Simulation summary

## Zr7As4 (P-1, no. 2), neutral arsenic vacancy defect (site 3 of 4), 44-site supercell
LDA results
DOS within ~0.4 eV of EF: 0.771 states/eV per atom

## Hf2ZrNi3PdAs4 (Cm, no. 8)
HSE results
mean bond length at the Ni site for 7-fold coordination: 2.494 Å
mean bond length at the Pd site for 7-fold coordination: 2.605 Å

## CaZnSiGeN4 (I-4, no. 82)
MACE-MPA-0 (machine-learned potential) results
elastic stiffness coefficient c44: 112.0 GPa
highest Γ-point phonon frequency of the simulation cell: 792.7 cm-1
ΔE_mix vs. I-4 CaZnSi2N4 and I-4 CaZnGe2N4: 17.74 meV atom⁻¹
Poisson's ratio (Hill): 0.310
polycrystalline longitudinal sound velocity: 7.303 km s⁻¹
transverse acoustic velocity vT in polycrystalline form: 3.829 km s⁻¹

## Mo2SSe2Te (Cm), sheet, 2 layers
MGGAC results
remark: doubtful
valence band maximum below the vacuum level: 5.85 eV